1. trigonal Al3Ni2 [P-3m1], freestanding 0.4-nm-thick (11-20)-oriented thin film, thickness of 2 atomic planes: PBEsol on rescaled r2SCAN geometries density of states at the Fermi level 0.855 states/(eV atom)
2. hexagonal molybdenum phosphide [P-6m2], freestanding 0.65-nm-thick (11-20)-oriented thin film, slab of 4 atomic layers, ordered Cl adlayer (5.6 atoms/nm²) on the top surface: PBEsol on rescaled r2SCAN geometries (remark: functionals differ widely on its moments) electronic density of states D(EF) per atom of the conducting material 0.886 states/(eV atom)
3. cubic iridium [Fm-3m], randomly distributed Ag_Ir substitutional defects, c = 5.8/100 per lattice site: r2SCAN on PBEsol geometries density of states at the Fermi level 0.88 states/(eV atom)
4. ScAl [Pm-3m], free-standing 2.39 nm thick (110) film, 10 atomic layers: PBEsol on rescaled r2SCAN geometries density of states at the Fermi level 0.459 states/(eV atom)
5. hexagonal ruthenium metal [P6_3/mmc], randomly distributed Ge_Ru substitutional defects, c = 12.0/100 per lattice site: PBEsol density of states at the Fermi level 0.85 states/(eV atom)
6. CuAl2 [I4/mcm], randomly placed Zr atoms on Al sites, 11.9 per 100 lattice sites, or 18% of the Al sites: LDA on PBEsol geometries (remark: many defects may have changed form on relaxing) density of states at the Fermi level 0.42 states/(eV atom)
7. cubic ruthenium aluminide [Pm-3m], randomly distributed Ni_Ru substitutional defects, 2.8 defects per 100 lattice sites, i.e. 6% of the Ru sublattice: LDA on PBEsol geometries density of states at the Fermi level 0.76 states/(eV atom)
8. cubic tungsten [Im-3m], randomly distributed Ru_W substitutional defects, c = 12.0/100 per lattice site: PBEsol density of states at the Fermi level 0.72 states/(eV atom)
9. orthorhombic platinum silicide [Pnma], freestanding nanowire (growth direction [100], diameter 0.98 nm), 28-atom Pt14Si14 repeat unit: PBEsol + non-self-consistent spin-orbit coupling on rescaled r2SCAN geometries (remark: partly reconstructed from the ideal cut) density of states at the Fermi level 0.273 states/(eV atom)
10. hexagonal rhenium [P6_3/mmc], freestanding 1.34-nm-thick (0001)-oriented thin film, thickness of 6 atomic planes: RPBE on rescaled r2SCAN geometries density of states at the Fermi level 0.702 states/(eV atom)
11. cubic cobalt disilicide [Fm-3m], randomly distributed Sn_Si substitutional defects, 12.1 defects per 100 lattice sites, i.e. 18% of the Si sublattice: r2SCAN on PBEsol geometries density of states at the Fermi level 0.34 states/(eV atom)
12. tetragonal Al3Ru2 [I4/mmm], freestanding 1.09-nm-thick (110)-oriented thin film, thickness of 5 atomic planes: PBEsol on rescaled r2SCAN geometries density of states at the Fermi level 0.460 states/(eV atom)